DFT results

DFT-r2SCAN predicts that Al4Ga3ZnBa2 (space group P-4m2, no. 115) has an ωp of 3.62 eV, a square root of the mean-square Fermi velocity of 6.78 ×10⁵ m/s, a λ × ρ0 of 28.1 ×10⁻¹⁶ Ω m², a smallest principal plasma frequency of 1.74 eV, a largest principal plasma frequency of 4.26 eV and a resistivity–mean free path product along the best axis of 21.3 ×10⁻¹⁶ Ω m².
r2SCAN shifted to the HSE06 gap gives CaGeO3 (space group R-3, no. 148) a n(0) of 1.84, an ε_inf of 3.38, an index of refraction at 589 nm of 1.86, a long-wavelength birefringence of 0.027, a birefringence (λ = 589 nm) of 0.029 and an Abbe number (νd) of 53.